Computed values

Crystal  System  Theory  Remark  (+1/−1) CTL below the CBM [eV]  (+1/−1) CTL above the VBM [eV]
substitutional nitrogen impurity (N_O) in amorphous InGaZnO4  In–O bond distances of 2.05, 2.06 and 2.12 Å at this oxygen site before the defect is introduced  DD-PBE0  a learned potential made the glass; not checked against measurements, and a related check on crystals missed; one site in one model; includes a lasting rearrangement of the glass  1.29  2.06